First-principles data

hydroxylated α-Al2O3(0001), with 15.3 bridging OH per nm², Cl atom (in Cl2OV; bonded to V; accepting an H bond from O; Cl-V 2.24 Å) of the adsorbed product of the step O-H* + VOCl3 → O-VOCl2* + HCl, coverage 0.73 per nm²
functional: r2SCAN+rVV10
remark: the product may have lower forms
hydrogen-bond distance to the H of the donor O–H group: 2.35 Å
height z (z = 0 at the top heavy atom of the adsorbate-free surface): 2.7 Å